Simulation summary

Within DFT (r2SCAN), Ca2RuRhSi2 (P-4m2) is found to have an average volume of calcium atoms by Bader partitioning of 15.0 Å^3, an average volume of ruthenium atoms by Bader partitioning of 20.3 Å^3, an average volume of rhodium atoms by Bader partitioning of 20.0 Å^3 and an average volume of silicon atoms by Bader partitioning of 24.1 Å^3.
Within DFT (r2SCAN), YFe3 (P63/mmc) is found to have an average volume of yttrium atoms by Bader partitioning of 15.2 Å^3 and an average volume of iron atoms by Bader partitioning of 16.0 Å^3.
V6PdSi (Pm-3) was studied in DFT (r2SCAN), where its average volume of vanadium atoms by Bader partitioning equals 11.4 Å^3, its average volume of palladium atoms by Bader partitioning equals 19.6 Å^3 and its average volume of silicon atoms by Bader partitioning equals 18.0 Å^3.
Within DFT (r2SCAN), Sr3Ga10TiO20 (C2/m) is found to have an average volume of strontium atoms by Bader partitioning of 18.1 Å^3, an average volume of gallium atoms by Bader partitioning of 8.4 Å^3, an average volume of titanium atoms by Bader partitioning of 6.8 Å^3 and an average volume of oxygen atoms by Bader partitioning of 14.6 Å^3.
NaBi5Nb4O18 (Cm) was studied in DFT (r2SCAN), where its average volume of sodium atoms by Bader partitioning equals 8.0 Å^3, its average volume of bismuth atoms by Bader partitioning equals 18.5 Å^3, its average volume of niobium atoms by Bader partitioning equals 9.2 Å^3 and its average volume of oxygen atoms by Bader partitioning equals 13.5 Å^3.
Within DFT (r2SCAN), BaZn(TeO3)Cl2 (Pnma) is found to have an average volume of barium atoms by Bader partitioning of 24.6 Å^3, an average volume of zinc atoms by Bader partitioning of 11.2 Å^3, an average volume of tellurium atoms by Bader partitioning of 23.4 Å^3, an average volume of chlorine atoms by Bader partitioning of 31.8 Å^3 and an average volume of oxygen atoms by Bader partitioning of 14.9 Å^3.
Within DFT (r2SCAN), Na2Sr2Zn (I4/mmm) is found to have an average volume of sodium atoms by Bader partitioning of 28.9 Å^3, an average volume of strontium atoms by Bader partitioning of 31.1 Å^3 and an average volume of zinc atoms by Bader partitioning of 67.2 Å^3.
Within DFT (r2SCAN), Pd2GeO6 (Pnnm) is found to have an average volume of palladium atoms by Bader partitioning of 11.0 Å^3, an average volume of germanium atoms by Bader partitioning of 6.2 Å^3 and an average volume of oxygen atoms by Bader partitioning of 10.9 Å^3.
BaIn2Te4 (I4/m) was studied in r²SCAN+rVV10, where its average volume of barium atoms by Bader partitioning equals 33.3 Å^3, its average volume of indium atoms by Bader partitioning equals 22.3 Å^3 and its average volume of tellurium atoms by Bader partitioning equals 46.4 Å^3.
La2MgPt3Sn4 (P-4m2) was studied in DFT (r2SCAN), where its average volume of lanthanum atoms by Bader partitioning equals 23.4 Å^3, its average volume of magnesium atoms by Bader partitioning equals 6.6 Å^3, its average volume of platinum atoms by Bader partitioning equals 27.5 Å^3 and its average volume of tin atoms by Bader partitioning equals 24.0 Å^3.
C13H9ClFNO (Cc) was studied in r²SCAN+rVV10, where its average volume of carbon atoms by Bader partitioning equals 10.6 Å^3, its average volume of hydrogen atoms by Bader partitioning equals 6.3 Å^3, its average volume of oxygen atoms by Bader partitioning equals 17.5 Å^3, its average volume of nitrogen atoms by Bader partitioning equals 14.0 Å^3, its average volume of chlorine atoms by Bader partitioning equals 26.8 Å^3 and its average volume of fluorine atoms by Bader partitioning equals 16.5 Å^3.
Within DFT (r2SCAN), Rb2KZn2F7 (I4/mmm) is found to have an average volume of rubidium atoms by Bader partitioning of 24.4 Å^3, an average volume of potassium atoms by Bader partitioning of 17.6 Å^3, an average volume of zinc atoms by Bader partitioning of 8.4 Å^3 and an average volume of fluorine atoms by Bader partitioning of 14.1 Å^3.
Within r²SCAN+rVV10, Pb2MgBr6 (C2/m) is found to have an average volume of lead atoms by Bader partitioning of 24.1 Å^3, an average volume of magnesium atoms by Bader partitioning of 6.1 Å^3 and an average volume of bromine atoms by Bader partitioning of 35.3 Å^3.
Ag2Au2Ga3 (C2/m) was studied in DFT (r2SCAN), where its average volume of silver atoms by Bader partitioning equals 18.7 Å^3, its average volume of gold atoms by Bader partitioning equals 21.9 Å^3 and its average volume of gallium atoms by Bader partitioning equals 15.6 Å^3.
Within r²SCAN+rVV10, La4PNTe2 (P2/m) is found to have an average volume of lanthanum atoms by Bader partitioning of 23.1 Å^3, an average volume of phosphorus atoms by Bader partitioning of 30.9 Å^3, an average volume of nitrogen atoms by Bader partitioning of 19.9 Å^3 and an average volume of tellurium atoms by Bader partitioning of 40.0 Å^3.
CoIr5 (P-62m) was studied in DFT (r2SCAN), where its average volume of cobalt atoms by Bader partitioning equals 9.4 Å^3 and its average volume of iridium atoms by Bader partitioning equals 14.7 Å^3.
K6Au2HgO (C2/m) was studied in DFT (r2SCAN), where its average volume of potassium atoms by Bader partitioning equals 26.6 Å^3, its average volume of gold atoms by Bader partitioning equals 53.0 Å^3, its average volume of mercury atoms by Bader partitioning equals 48.4 Å^3 and its average volume of oxygen atoms by Bader partitioning equals 25.8 Å^3.
Ag2Au3Al2 (C2/m) was studied in DFT (r2SCAN), where its average volume of silver atoms by Bader partitioning equals 19.1 Å^3, its average volume of gold atoms by Bader partitioning equals 22.8 Å^3 and its average volume of aluminum atoms by Bader partitioning equals 7.6 Å^3.
Within r²SCAN+rVV10, Na3LaU2Te6 (C2/m) is found to have an average volume of sodium atoms by Bader partitioning of 10.2 Å^3, an average volume of lanthanum atoms by Bader partitioning of 23.6 Å^3, an average volume of uranium atoms by Bader partitioning of 24.6 Å^3 and an average volume of tellurium atoms by Bader partitioning of 49.5 Å^3.
CsAuPuSe3 (Cmcm) was studied in r²SCAN+rVV10, where its average volume of cesium atoms by Bader partitioning equals 36.5 Å^3, its average volume of gold atoms by Bader partitioning equals 23.8 Å^3, its average volume of plutonium atoms by Bader partitioning equals 19.7 Å^3 and its average volume of selenium atoms by Bader partitioning equals 32.4 Å^3.
TaV2C2 (R-3m) was studied in DFT (r2SCAN), where its average volume of tantalum atoms by Bader partitioning equals 10.6 Å^3, its average volume of vanadium atoms by Bader partitioning equals 11.4 Å^3 and its average volume of carbon atoms by Bader partitioning equals 11.0 Å^3.
BaScGe (P4/nmm) was studied in r²SCAN+rVV10, where its average volume of barium atoms by Bader partitioning equals 32.7 Å^3, its average volume of scandium atoms by Bader partitioning equals 13.7 Å^3 and its average volume of germanium atoms by Bader partitioning equals 41.3 Å^3.
CaLa2Ga2 (P4/mbm) was studied in DFT (r2SCAN), where its average volume of calcium atoms by Bader partitioning equals 18.1 Å^3, its average volume of lanthanum atoms by Bader partitioning equals 28.8 Å^3 and its average volume of gallium atoms by Bader partitioning equals 35.1 Å^3.
Within DFT (r2SCAN), Zr2VN2 (C2/m) is found to have an average volume of zirconium atoms by Bader partitioning of 13.3 Å^3, an average volume of vanadium atoms by Bader partitioning of 14.5 Å^3 and an average volume of nitrogen atoms by Bader partitioning of 11.7 Å^3.